Simulation summary

We ran PBEsol ΔSCF on r2SCAN+rVV10 geometries on a C atom (in CH3; bonded to 3 H, and to Si of the surface) of reacted HfCp2Me2 (split into C11H13FHf (with F from the slab, with no bond to the surface) and CH3 (on Si)) on (0001) face of beta-Si<sub>3</sub>N<sub>4</sub> with surface densities of 6.0 nm⁻² F and 6.0 nm⁻² NH (coverage 0.67 × 10¹⁴ cm⁻²) (remark: not checked against measurements; other products may be lower) and found that its core-level C 1s binding-energy shift (relative to C bonded to 3 H and Hf in gaseous HfCp2Me2) is 0.82 eV.
We ran r2SCAN ΔSCF on r2SCAN+rVV10 geometries on a Si atom (bonded to N and 3 C) of intact adsorbed SiMe3(NEt2) on adsorbate-free W (110) facet (coverage 0.88 × 10¹⁴ cm⁻²) (remark: not checked against measurements) and found that its initial-state part of the Si 2p3/2 shift (relative to Si bonded to N and 3 C in gaseous SiMe3(NEt2), after adding the adsorbate-free surface's work function) is 2.21 eV.
We ran rev-vdW-DF2 on Mn2 cluster on H-terminated Si(111) (one H per top Si atom) (putative global minimum, including any reaction with the surface) (remark: the same calculation in r2SCAN+rVV10 missed its lab check; an atom lies within the surface; includes the cost of raising sunken adatoms to the surface; it reacts with the surface, and a lower structure may well be missing; its magnetic state differs between methods) and found that its island binding energy per atom with respect to well-separated adatoms (> 0 if bound) is -0.23 eV.
We ran r2SCAN ΔSCF on r2SCAN+rVV10 geometries on a surface O atom (bonded to Zn and Ga, and to Si of the adsorbate; 0.4 Å below the adsorbate-free surface's top heavy atom) beside reacted SiH2(NEt2)2 (turned into C8H23N2Si (with H from the slab, on Ga and O)) on amorphous InGaZnO4 with 6.9 OH per nm² (coverage 0.43 per nm²) (remark: its lab check passed, but had no case like this; one small patch, and a learned potential made the glass; the surface is metastable, as it has a lower form; other products may be lower) and found that its binding energy E<sub>b</sub> of the oxygen 1s level with respect to the vacuum level of the surface without adsorbates (calibrated to one measured line) is 535.81 eV, its O 1s CLS relative to the substrate component is 1.27 eV, its initial-state contribution to the O 1s core-level shift relative to the substrate peak is 0.45 eV and its O 1s XPS shift due to final-state effects, measured from the substrate's own peak is 0.82 eV.
We ran RPBE//rev-vdW-DF2 on CH<sub>3</sub>C* on Ir(100) (1.19 nm² surface supercell) and found that its mean energy of formation per adsorbate from CH<sub>4</sub>(g) and H<sub>2</sub>(g) at 10.1 per nm² is 2.20 eV.
When the Ca-Mg pair (Ca<sub>Ga</sub>–Mg<sub>Ga</sub>) in GaN (charge -1, spin 1/2, about Cs symmetry, nucleus: Ca with 4 N at 2.21 to 2.26 Å, part of the defect, 2.23 Å from the atom with the most spin) is calculated with PBEsol on HSE06 geometries, the ⁴³Ca quadrupolar coupling constant C<sub>Q</sub> is -1.99 MHz and the net spin within the atom's Voronoi cell is 0.040 electrons.
When the reaction MoCp2Cl2* → MoCpCl2* + (Cp)* on Mo(110) precovered with 14.3 Al per nm² (1.75 nm² surface supercell) is calculated with harmonic transition-state theory on RPBE//rev-vdW-DF2 (remark: only an estimate, as no saddle converged; may be too fast, as any rise to the separated fragments isn't counted), the log10(k<sub>f</sub>/s⁻¹) at 200 °C is 2.8, the log10(k<sub>f</sub>/s⁻¹) at 300 °C is 4.5, the log10(k<sub>f</sub>/s⁻¹) at 400 °C is 5.7 and the log10 of the reaction probability per gas-surface collision at 300 °C is -9.4.
When RuSi (Pm-3m) (compressed along the [111] axis, cell otherwise free to relax) is calculated with r²SCAN, the [1-10] lateral strain at a longitudinal compressive strain of 0.8% is 0.3 %, the [1-10] lateral strain at a longitudinal compressive strain of 2% is 0.8 %, the [1-10] lateral strain at a longitudinal compressive strain of 4% is 1.6 %, the [1-10] lateral strain at a longitudinal compressive strain of 6% is 2.3 %, the [1-10] lateral strain at a longitudinal compressive strain of 8% is 3.0 % and the [1-10] lateral strain at a longitudinal compressive strain of 10% is 3.7 %.
We ran transition-state theory on rev-vdW-DF2 on r2SCAN+rVV10 geometries on one Ne atom in amorphous-phase GeS<sub>2</sub> (remark: not checked against measurements; a learned potential made the glass; uncertain by an order of magnitude or more; a real film may be far more permeable; in some cells the top is approximate, as no saddle converged, or the barrier is only a lower bound for its path) and found that its decadic logarithm of the gas permeability coefficient in mol/(m s Pa), low-concentration limit, 25 °C, median of 5 model cells is -18.4, its decadic logarithm of the gas permeability coefficient in mol/(m s Pa), low-concentration limit, 200 °C, median of 5 model cells is -16.5 and its decadic logarithm of the gas permeability coefficient in mol/(m s Pa), low-concentration limit, 400 °C, median of 5 model cells is -15.5.
When an In monomer on bare NiAl(110) is calculated with r2SCAN+rVV10 (remark: this method missed its lab check on barriers; a lower route may have been missed), the E<sub>a</sub> for hopping along the second-fastest diffusion direction is 0.378 eV.
We ran HSE06 on r2SCAN+rVV10 geometries on layered hexagonal (held flat) Al0.67Sc0.33N with Zn on 8.33% of the cation sites and Hf on 8.33% of the cation sites (stress-free, one quasi-random Al24Sc16Hf4Zn4N48 cell) (remark: this method missed its lab check) and found that its computed bandgap (counting any defect levels) is 2.2 eV.
When the band of the O-H stretch of weakly hydrogen-bonded OH bonded to Si (the lower in wavenumber of 2 such; 2 modes per cell) at the reacting site before the step O-H* + HfCp2Me2 → O-Hf(C5H5)2Me* + CH4 on SiO<sub>2</sub>(101) (α-cristobalite, 4.9 single silanols/nm²) (1.6 nm² supercell) is calculated with r2SCAN+rVV10 (remark: such values missed their lab check in r2SCAN+rVV10), the mean harmonic wavenumber weighted by IR intensity is 3697 cm^-1 and the harmonic frequency with H replaced by D is 2693 cm^-1.
When Ga-Lu co-doped h-BN-like AlN (12.5% Ga, 12.5% Lu of cation sites), constrained to be planar (zero external stress, random alloy modelled by one Al<sub>36</sub>Ga<sub>6</sub>Lu<sub>6</sub>N<sub>48</sub> SQS) is calculated with GGA-PBEsol (remark: not checked against measurements), the a-axis lattice parameter is 3.383 angstrom and the c is 4.289 angstrom.
When gaseous ZnCl2 (name: zinc dichloride) is calculated with binary-encounter-Bethe (BEB) theory on G0W0 levels//ωB97X-D3(BJ) (remark: not checked against measurements), the total electron-impact ionization cross section at 12 eV is 0.0195 Å², the total electron-impact ionization cross section at 15 eV is 1.23 Å², the total electron-impact ionization cross section at 20 eV is 3.39 Å², the total electron-impact ionization cross section at 30 eV is 6.37 Å², the total electron-impact ionization cross section at 50 eV is 8.83 Å² and the total electron-impact ionization cross section at 70 eV is 9.37 Å².
When a Pca2_1 Hf<sub>0.5</sub>Zr<sub>0.5</sub>O<sub>2</sub> (001) slab in vacuum (6 cation layers) (polar axis c, Hf and Zr in alternate planes, 1×2 cell, with 2 × (OH⁻ added on the positive face and H⁺ added on the negative face), doped with 1 Ce for Hf per 53 Å² cell, dopants in the outermost cation layer at the polarization's negative face) is calculated with one-shot HSE06 on r2SCAN+rVV10 orbitals and geometries (remark: not checked against measurements; sensitive to the arrangement of H; the k-mesh can miss a band edge), the ionization potential of the positively poled surface is 7.49 eV, the ionisation energy at the polarisation's negative face is 7.06 eV, the electron affinity χ of the positively poled surface is 2.85 eV, the electron affinity of the negative polar surface is 2.42 eV and the computed bandgap (counting any surface states) is 4.6 eV.
When an interstitial C atom in GaP (defect charge +1, spin magnetic moment 1 μ<sub>B</sub>) is calculated with HSE06 (partly with r2SCAN force constants) + T-matrix (remark: not checked against measurements; the defect's scattering is probably a little low; a charged defect's resonance can depend on the cell's size; leaves out scattering by the defect's spin or reorientation; from a small supercell, whose images affect the defect strongly), the lowest phonon scattering resonance frequency (sharp or broad) from phase-shift analysis is 2.4 THz.
We ran HSE on H_i at the Si<sub>3</sub>N<sub>4</sub>/GaN interface for both polarities of GaN (Ga-face (0001) GaN/amorphous Si<sub>3</sub>N<sub>4</sub> interface 1, 2.7 Å on the a-Si<sub>3</sub>N<sub>4</sub> side, bonded to 1 N in charge state +2, to 1 Si in charge state -1) (remark: one site in one model; the defect moves or rebonds away from this site; its depth differs with its charge; this method missed its lab check; includes rebonding) and found that its mass-weighted displacement ΔQ between charge states +1 and -1 is 6.6 amu^½ Å.
When a Ga atom (bonded to 4 O at 1.81 to 1.87 Å) (the lower in coupling of 2 such) in amorphous oxide of Ga and Zn in the atomic ratio 2:1 (pristine structure from quench run 7) is calculated with r²SCAN (remark: such values missed their lab check; a learned potential made the glass; the sign means little, as η is near 1), the C_Q (e²qQ/h) of ⁷¹Ga is 8.4 MHz and the quadrupolar asymmetry parameter η<sub>Q</sub> is 0.95.
We ran r2SCAN ΔSCF on r2SCAN+rVV10 geometries on an N atom (bonded to 2 C and Hf) of intact adsorbed HfCp(NMe2)3 on clean Cu<sub>2</sub>O(111) slab (coverage 0.81 × 10¹⁴ cm⁻²) (remark: its lab check passed, but had no case like this; another termination may be more stable; the surface is metastable, as it has a lower form; partly dissociated, with a bond stretched by over 18%) and found that its binding energy E<sub>b</sub> of the nitrogen 1s level with respect to the vacuum level of the surface without adsorbates (calibrated to one measured line) is 402.95 eV.
When the C-Y pair (C<sub>O</sub>–Y<sub>Zr</sub>) in monoclinic ZrO<sub>2</sub> (P2<sub>1</sub>/c) (defect charge 0, O site with CN = 3, C1 point symmetry) is calculated with HSE06 at r2SCAN's lattice, the C-O bond distance at the defect site is 1.435 angstrom.
When solid Ru(C10H18N2P)(C5Me5) (C10H18N2P has SMILES CC(C)(C)c1n[n-]c(C(C)(C)C)p1) (molecular crystal, space group C2/c, 4 formula units per primitive cell) is calculated with PBE0-D4//rev-vdW-DF2 (remark: the same calculation in rev-vdW-DF2 missed its lab check on differences between like compounds), the sublimation energy at 0 K without ZPE is 108.4 kJ/mol, the sublimation enthalpy at 298 K, estimated as the static lattice energy magnitude minus 2RT is 103.5 kJ/mol and the ΔE<sub>disp</sub> (D4 part of the static sublimation energy) is 120.2 kJ/mol.
We ran PBEsol on r2SCAN geometries on a Ti vacancy (in the electrode's outer plane; nearest its centre are N at 2.1 Å, N at 2.2 Å and N at 2.2 Å) in a stack of amorphous SiO<sub>2</sub> layer between (001)-oriented TiN electrodes with an additional 1.7 oxygen atoms per square nanometre (remark: atoms' shifts narrowly missed their lab check; one small model of the interface) and found that its initial-state shift in the 1s binding energy of one nitrogen atom caused by the defect centered 2.1 Å away is -0.65 eV, its average initial-state N 1s BE shift due to the defect for 2 atoms 2.2 Å from its center is -0.59 eV, its average initial-state N 1s BE shift due to the defect for 2 atoms 2.3 Å from its center is -0.53 eV, its average initial-state Ti 2p BE shift due to the defect for 3 atoms 2.8 Å from its center is 0.11 eV, its average initial-state Ti 2p BE shift due to the defect for the 3 atoms in the lower-valued of 2 groups 2.9 Å from its center is 0.07 eV and its initial-state Ti 2p core-level shift (CLS) in binding energy due to the defect for a single atom at 2.9 Å from its centre (higher in value of 2 inequivalent sites there) is 0.11 eV.
We ran HISS on C_i near the SiO<sub>2</sub>/4H-SiC(11-20) interface (2.5 Å into the amorphous SiO2 from interface 2, bonded to 2 O + 1 Si at charge +2, bonded to 2 O + 1 Si at charge -2, Fermi level at the VBM of 4H-SiC, against graphite) (remark: one site in one model; includes a wider rearrangement of the stack; not checked against measurements) and found that its formation energy, charge state 0 is 3.22 eV.
We ran LAK ΔSCF on r2SCAN geometries on an N atom (bonded to 5 Ti at 2.09 to 2.21 Å and 1 Hf at 2.16 Å; 3.0 Å from the defect's centre; in the electrode's outer plane) at F on N's site (in the electrode's outer plane) in a stack of m-HfO<sub>2</sub>(010) with TiN(001) top and bottom electrodes (remark: atoms' shifts narrowly missed their lab check; one small model of the interface; the stack has a lower, rebuilt form) and found that its N 1s chemical shift relative to the same atom in the absence of the defect is 0.20 eV.
When an O atom (neighbours Ga at 1.86 Å (which has 4 O), Ga at 1.94 Å (6 O), In at 2.13 Å (6 O)) in amorphous oxide of In and Ga in the atomic ratio 1:5 (melt-quench model no. 8, without defects, 1 eV smearing, energy calibration from the experimental ZnO peak position) is calculated with r2SCAN with half a core hole (remark: not checked against measurements; a learned potential made the glass), the absolute height of the 1st of 4 peaks in the oxygen K-edge absorption spectrum is 0.81 Mb, the O K-edge XAS peak cross-section (peak 2 of 4) is 1.20 Mb, the O K-edge absorption cross section at the 3rd of 4 peaks is 0.48 Mb and the O K-edge XAS intensity at the top of peak 4 of 4 (as a cross section) is 0.43 Mb.
When an N atom (bonded to 2 H and C, and to Si of the surface; donating 2 H bonds to Cl) of intact adsorbed aniline on Cl:Si<sub>0.5</sub>Ge<sub>0.5</sub>(100)-(2×1) with both atoms of every dimer singly Cl-terminated (coverage 0.82 × 10¹⁴ cm⁻²) is calculated with r2SCAN ΔSCF on r2SCAN+rVV10 geometries (remark: one random arrangement of the alloy), the binding energy E<sub>b</sub> of the nitrogen 1s level with respect to the vacuum level of the surface without adsorbates (calibrated to one measured line) is 406.19 eV.
We ran ωB97M-V/C-PCM//B3LYP-D4 on aqueous H<sub>2</sub>SO<sub>5</sub> oxidation of Si–H in Si(OSiH<sub>3</sub>)<sub>3</sub>-H, a native-oxide-on-silicon cluster model (extra explicit H2O: 3, etchant: 1 M and preassociated, oxidation: multistep) (remark: this method missed its lab check) and found that its Gibbs free energy of activation ΔG‡ at 25 °C for the greatest climb from the reactants or any previously reached minimum is 135.1 kJ/mol and its base-10 logarithm of the per-bond Eyring rate in s⁻¹ at 25 °C and a pre-associated etchant concentration of 1 mol L⁻¹ is -10.9.
We ran rev-vdW-DF2 on SiH<sub>3</sub>Cl* on Co/Si-terminated CoSi(100) with Si* preadsorbed at 13.7 nm⁻² (1.17 nm² surface supercell) and found that its d(Si–H) in the adsorbate is 1.49 angstrom and its d(Si–Cl) in the adsorbate is 2.08 angstrom.
When an O atom (bonded to 4 Zn at 1.87 to 2.32 Å) in amorphous oxide of Ga and Zn in the atomic ratio 1:2 (pristine structure from quench run 6) is calculated with r²SCAN (remark: such values missed their lab check; a learned potential made the glass), the ¹⁷O quadrupolar coupling constant C_Q is 3.86 MHz and the quadrupolar asymmetry parameter η<sub>Q</sub> is 0.39.
We ran PBEsol on r2SCAN+rVV10 geometries on a free-standing slab model of the anatase (I41/amd) TiO<sub>2</sub> (101) surface containing 6 cation layers (2×1 cell with bare faces: 1 Hf substituted for Ti, 39 Å² cell, dopant layer = 2nd cation layer from the surface) (remark: not checked against measurements) and found that its solution energy (taking up monoclinic HfO2 and giving off rutile TiO2) is 0.481 eV per Hf and its change in vacuum-level offset upon doping (face nearer the dopants minus far face) is 0.10 eV.
When gaseous AsMe2(OtBu) (name: (tert-butoxy)dimethylarsine) is calculated with G0W0@ωB97X-D3(BJ)//ωB97X-D3(BJ), the IE of occupied level 13, numbered from the top with degenerate levels merged is 17.3 eV and the IE of occupied level 14, numbered from the top with degenerate levels merged is 19.0 eV.
When Sn(N(CH<sub>3</sub>)<sub>2</sub>)4(g) + HCl(g) → Sn(N(CH<sub>3</sub>)<sub>2</sub>)3Cl(g) + HN(CH<sub>3</sub>)<sub>2</sub>(g) is calculated with ωB97X-D3(BJ), the reaction entropy ΔS<sub>r</sub> (298 K, 1 bar) is 35.5 J/(mol K) and the ΔZPE of reaction is 14.9 kJ/mol.